the Σ11 (113)[1-10] symmetric tilt grain boundary in fluorite NiSi2 (pulled along its normal at 0 K with the lateral lattice held, 42-site bicrystal 3.8 Å across at its narrowest with boundaries 12 Å apart) was studied in RPBE (remark: not checked against measurements; the boundary gave way in part first, so it may depend much on the loading steps), where its σ_ideal/σ_ideal,bulk − 1, bulk pulled the same way in its primitive cell equals -22.8 %.